1. hydroxylated m-ZrO2(-111) with 4.5 bridging OH/nm², band of the O-H stretch of OH bonded to two Zr (5 modes per cell) at the reacting site before the step O-H* + HfCl4 → O-HfCl3* + HCl, computational cell 1.3 nm² in area: PBEsol (remark: not checked against measurements) IR intensity per cell from the dynamic dipole normal to the surface 29 km/mol
2. Si(100)-(2×1), with one NH2 and one H on each dimer, and every NH2 on the same side of the row, band of the antisymmetric N-H stretch of weakly hydrogen-bonded NH2 bonded to Si (one mode per cell) at the reacting site after the step N-H* + MoO2Cl2 → N-MoO2Cl* + HCl, 1.2 nm² cell: PBEsol (remark: not checked against measurements; the product may have lower forms) IR intensity per cell from the dynamic dipole normal to the surface 1.4 km/mol
3. hydroxylated bixbyite-phase Y2O3(111) with 3.1 × 10¹⁴ bridging OH per cm², band of the O-H stretch of OH bonded to three Y (6 modes per cell), computational cell 1.9 nm² in area: PBEsol (remark: not checked against measurements; rough, from few k-points) IR intensity per cell summed over both in-plane directions 0.3 km/mol
4. Mo(110), with half a layer of O in threefold hollows (2×1), band of the antisymmetric Mo-O stretch of O bonded to three Mo (the higher in wavenumber of 2 such; 8 modes per cell), 1.1 nm² cell: rev-vdW-DF2 (remark: not checked against measurements) IR intensity per cell from the dynamic dipole normal to the surface 0.7 km/mol